{"compound": "TlPbTe₂Cl₂", "space_group": "P1̄", "method": "r2SCAN+rVV10", "E_form [eV atom⁻¹]": -0.81}
{"compound": "LiSrAuSnP", "space_group": "P4/nmm", "method": "r2SCAN", "E_form [eV atom⁻¹]": -0.76}
{"compound": "KBe₂Zn₂P₃", "space_group": "R3̄m", "method": "r2SCAN", "E_form [eV atom⁻¹]": -0.39}
{"compound": "PbBi₂HgTe₄", "space_group": "P3m1", "method": "r2SCAN+rVV10", "E_form [eV atom⁻¹]": -0.26}
{"compound": "LiNbO3-type FeInO₃", "space_group": "R3c", "method": "r2SCAN+U", "E_form [eV atom⁻¹]": -1.79}
{"compound": "MgPb₂H", "space_group": "P3̄m1", "method": "r2SCAN", "E_form [eV atom⁻¹]": -0.02}
{"compound": "NaTa(BO3)2", "space_group": "P-3", "method": "HSE06", "E_form [eV atom⁻¹]": -2.59}
{"compound": "LiAgSn2Te3", "space_group": "R3m", "method": "PBE", "E_form [eV atom⁻¹]": -0.39}
{"compound": "LiTc2Rh3", "space_group": "Amm2", "system": "no spin", "method": "r2SCAN", "E_form [eV atom⁻¹]": -0.05}
{"compound": "RbPt₃Al₄", "space_group": "P4/mmm", "method": "r2SCAN", "E_form [eV atom⁻¹]": -0.74}
{"compound": "orthorhombic perovskite barium cerate", "space_group": "Pnma", "method": "r2SCAN", "E_form [eV atom⁻¹]": -3.43, "measured": "formation enthalpy -1688.6 kJ/mol (perovskite, powder, 298 K, solution calorimetry)"}
{"compound": "Sr₃Ru(CN)₄", "space_group": "R3m", "method": "r2SCAN+rVV10", "E_form [eV atom⁻¹]": -0.60}